Simulation summary

* SiO2/Si(001) at 1.5% biaxial tensile strain, Si atom (bonded to 3 Si at 2.41 to 2.52 Å; 1.8 Å from the defect's centre; 8.4 Å into the Si from the interface) at a Si vacancy (charge -1; spin moment 1 μB; 7.6 Å into the Si from the interface) in a stack: PBEsol ΔSCF on HSE06 geometries (remark: atoms' shifts narrowly missed their lab check; one small model of the interface; the frozen core made Si's shifts 12% too large in test molecules) initial-state component of the Si 2p CLS vs. the same atom in the defect-free cell 0.43 eV, final-state contribution to the Si 2p core-level shift relative to the same atom without the defect -0.34 eV